Calculated properties

Cd2ZnCl6 in P-3m1, under uniaxial strain of +3% in the [11-20] direction by DFT-PBE (remark: doubtful) → directionally averaged hole effective mass (harmonic mean) 1.409 mₑ